DFT results

Crystal & Symmetry & System & Method & Density of electronic states g(E) within roughly 0.4 eV on either side of the Fermi level [states/eV per atom] \\
\hline
TaPtSe₃Te & Cm & niobium-for-tantalum substitution, 25% Nb doping & vdW-DF3-opt1 & 0.483 \\